K5NpF9 (Cmc2_1, #36)
functional: r²SCAN+U
2p orbital population per F atom (occupied states): 5.7
occupied F 2p band center relative to the valence band maximum: -3.02 eV

La4Y5Sc2 (C2/m, #12)
functional: DFT-r2SCAN
C46: -2.6 GPa